Simulation summary

monoclinic Pr₂GaIrO₆ (P2₁/c) was studied in r²SCAN, where its crystal density equals 8.73 g/cc and its signed distance to the hull of all other phases (positive above) equals 43 meV/atom.